First-principles data

Crystal & Symmetry & System & Theory & Remark & Result \\
\hline
gaseous Mo((CH3)3CNH)((CH3)3CN)(CH3O)Cl2 & - & - & ωB97X-D3(BJ) & - & permanent electric dipole moment (μ) 1.83 D \\
amorphous SiO2 with 4.1 OH per nm² & - & reaction O-H* + (O)2Ta(NMe2)3* → (O)3Ta(NMe2)2* + HNMe2 (later ligand exchange; following O-H* + Ta(NMe2)5 → O-Ta(NMe2)4* + HNMe2 and then O-H* + O-Ta(NMe2)4* → (O)2Ta(NMe2)3* + HNMe2; the grafted Ta is bonded to two O of the surface), 1.45 nm² cell & transition-state theory on r2SCAN+rVV10 & this method missed its lab check on barriers; a higher saddle may lie on the way; one patch of a glass that a learned potential made & base-10 logarithm of the rate constant in s⁻¹ for crossing the activation barrier at 100 °C 6.4; base-10 logarithm of the rate constant in s⁻¹ for crossing the activation barrier at 200 °C 7.8; base-10 logarithm of the rate constant in s⁻¹ for crossing the activation barrier at 300 °C 8.6; base-10 logarithm of the rate constant in s⁻¹ for crossing the activation barrier at 400 °C 9.3 \\
amorphous In-Ga-Zn oxide (In:Ga:Zn = 2:1:1) & - & O atom (neighbours Ga at 1.88 Å (which has 4 O), In at 2.12 Å (5 O), In at 2.24 Å (6 O), In at 2.65 Å (6 O)), defect-free, quenched sample 6, 1 eV broadening, energy scale calibrated to ZnO's measured peak & r2SCAN with half a core hole & not checked against measurements; a learned potential made the glass & O K-edge absorption intensity at the top of peak 1 of 4 (as a cross section) 1.17 Mb; σ$_{abs}$ at O K-edge peak 2 of 4 1.08 Mb; O K-edge XANES intensity at the top of peak 3 of 4 (as a cross section) 0.43 Mb; σ$_{abs}$ at the 4th of 4 O K-edge maxima 0.45 Mb \\
an O vacancy with added N near the interface of Al2O3 on As-terminated In0.5Ga0.5As(001) & - & 1.0 Å into the amorphous Al2O3 from interface 1, the upper As-terminated (001) face of In0.5Ga0.5As against Al2O3 & r²SCAN & one site in one model; one charge is only metastable; the same calculation in HSE06 missed its lab check & trap energy E$_T$ − E$_V$ for the +1/0 transition, with respect to the In$_{0.5}$Ga$_{0.5}$As valence band -0.22 eV; trap energy E$_T$ − E$_V$ for the +1/-1 transition, with respect to the In$_{0.5}$Ga$_{0.5}$As valence band -0.40 eV; trap energy E$_T$ − E$_V$ for the 0/-1 transition, with respect to the In$_{0.5}$Ga$_{0.5}$As valence band -0.57 eV \\
N-substituted m-phase ZrO$_2$ (P21/c) with an anion-site N fraction of 3.12% and a compensating O-vacancy fraction of 1.56% & - & constrained to polar-phase (001) (ε$_{biaxial}$ = 0%), own most stable orientation, Zr$_{32}$O$_{61}$N$_2$ per cell & HSE06 on r2SCAN+rVV10 geometries & not checked against measurements & energy above the polar Pca2_1 film -59.8 meV per formula unit \\
HfZrO4 & Pc & Al on Hf's site next to N on O's site, polar orthorhombic phase, Hf and Zr in alternate (001) planes, charge +1, spin 1/2, on the O site with 2 Hf and 1 Zr at a mean 2.11 Å, about C1 symmetry, nucleus: Al with 4 O at 1.81 to 2.00 Å and 1 N at 1.93 Å, part of the defect, 1.93 Å from the atom with the most spin & HSE & - & ²⁷Al quadrupolar coupling constant -9.78 MHz; EFG asymmetry parameter η 0.52; integrated spin magnetization in the atom's Voronoi volume -0.004 electrons; site-projected net spin of s character (PAW sphere) -0.004 electrons; l = 1 component of the spin population in the atom's PAW sphere -0.004 electrons \\
GaAs & - & substitutional Au impurity at the Ga site, charge +1, spin 3/2, about C3v symmetry, nucleus: Au with 4 As at 2.51 to 2.53 Å, part of the defect and with the most spin & r2SCAN on HSE06 geometries & the ground state is unsure & integrated spin magnetization in the atom's Voronoi volume 0.424 electrons \\
Pca2_1 ZrO$_2$ (100) slab in vacuum (6 cation layers) & - & polar axis: c, supercell: 1×2 (51 Å²), surfaces: bare, defects per supercell: 2 Dy_Zr + 1 V_O, dopant position: outermost cation layer & r2SCAN+rVV10 & not checked against measurements; the doped film is only metastable & avg. effective CN of Dy 4.5; average Dy–ligand distance in the first coordination shell 2.192 angstrom; average Bader effective charge of Dy 2.08 e; min. Dy–Dy pair distance 3.80 angstrom; nearest oxygen vacancy–dysprosium distance 2.43 angstrom; average bond vector change in regions remote from the dopants 0.02 angstrom \\